{"compound": "TiMo3N4", "space_group": "P-6m2", "system": "biaxial ε∥ = +1%, (11-20) plane", "method": "r2SCAN", "lattice constant a [Å]": 2.865, "lattice constant c [Å]": 11.44, "density [g/cm³]": 8.065, "mean distance to the nearest neighbour [Å]": 2.149, "shortest distance from N to its first shell of neighbours [Å]": 2.127, "longest distance from N to its first shell of neighbours [Å]": 2.270}
{"compound": "bismuth tungstate (Bi2WO6)", "space_group": "Cmce", "method": "r2SCAN", "lattice constant a [Å]": 5.390, "lattice constant b [Å]": 16.77, "lattice constant c [Å]": 5.396, "density [g/cm³]": 9.504, "mean distance to the nearest neighbour [Å]": 2.049, "lab value": "Bi2WO6 (Pca21): density 9.5 g/cm³"}
{"compound": "Cd2SnZnO4", "space_group": "Amm2", "system": "2 GPa", "method": "PBE+D3(BJ)", "remark": "doubtful", "lattice constant a [Å]": 4.333, "lattice constant b [Å]": 7.006, "lattice constant c [Å]": 7.146, "longest distance from O to its first shell of neighbours [Å]": 2.316, "change in volume [%]": -2.236}
{"compound": "Ti3Co2NiSi3", "space_group": "Amm2", "system": "uniaxial strain ε = +3% along [100]", "method": "PBEsol", "lattice constant a [Å]": 3.778, "lattice constant b [Å]": 10.23, "lattice constant c [Å]": 5.955, "density [g/cm³]": 5.838, "mean distance to the nearest neighbour [Å]": 2.391, "shortest distance from Ti to its first shell of neighbours [Å]": 2.561}